Computed values

[TASK] Si vacancy near the interface of SiO2 on 4H-SiC(11-20), 3.8 Å into the 4H-SiC from interface 2, at a site bonded to 4 C (remark: one site in one model; a metastable level in HSE06; the defect moves or rebonds away from this site; the same calculation in HSE06 missed its lab check): position of the +1/-1 charge transition level relative to the valence-band maximum of 4H-SiC = 1.38 eV